Calculated properties

isolated slab with 8 metal-atom layers built from bulk P42/nmc Hf$_{0.5}$Zr$_{0.5}$O$_2$ in the (100) orientation, Miller indices referred to a 3.6 × 3.6 × 5.2 Å cell, alternating Hf and Zr planes, 3 HF adsorbed per 37 Å² cell on each surface / r2SCAN+rVV10 (remark: not checked against measurements; it may have no barrier to the lower form; sensitive to the arrangement of H; only metastable) / interlayer spacing between cation layers 1 and 2 (numbered from the surface with the higher vacuum level): 1.736 angstrom / interlayer spacing between cation layers 2 and 3 (numbered from the surface with the higher vacuum level): 1.815 angstrom / interlayer spacing between cation layers 3 and 4 (numbered from the surface with the higher vacuum level): 1.756 angstrom / interlayer spacing between cation layers 4 and 5 (numbered from the surface with the higher vacuum level): 1.834 angstrom / interlayer spacing between cation layers 5 and 6 (numbered from the surface with the higher vacuum level): 1.796 angstrom / interlayer spacing between cation layers 6 and 7 (numbered from the surface with the higher vacuum level): 1.848 angstrom
a free-standing (011) film of 12 cation layers cut from polar orthorhombic (Pca21) ZrO2, polar axis c, bare / r2SCAN+rVV10 (remark: not checked against measurements; it may have no barrier to the lower form; only metastable) / cation layer 1–2 spacing (numbering from the +P face): 1.685 angstrom / cation layer 2–3 spacing (numbering from the +P face): 1.983 angstrom / cation layer 3–4 spacing (numbering from the +P face): 1.526 angstrom / cation layer 4–5 spacing (numbering from the +P face): 1.938 angstrom / cation layer 5–6 spacing (numbering from the +P face): 1.754 angstrom / cation layer 6–7 spacing (numbering from the +P face): 1.846 angstrom